According to MS0, the neutral Vac_Pd defect (4-fold site) in SrPd₂GaSi (space group P4/nmm, No. 129) (40-atom cell, from the pure elements) (remark: doubtful: it includes the strain energy of another functional's geometry) has an energy of formation of 2.17 eV.